Simulation summary

W<sub>2</sub>Sn<sub>3</sub>S<sub>5</sub>Se<sub>5</sub> (No. 156) / WC / mean density of states in a window of roughly ±0.4 eV centred on E<sub>F</sub>: 0.308 states/eV per atom